Q: What does GGA-PBEsol give for Zr₃Pt₄Sb₄ [I4̄2m]?
A: The mean electron mass is 0.35 m_e.

Q: What does HSE06 give for LiSbTe₂ [R3̄m]?
A: The mean electron mass is 0.17 m_e.

Q: What does GGA-PBEsol give for Rb₃InP₂ [Ibam]?
A: The mean electron mass is 0.14 m_e.

Task: estimate the LDA result for Li₂BaO₂ [P3̄m1].
Answer: mean electron mass 0.75 m_e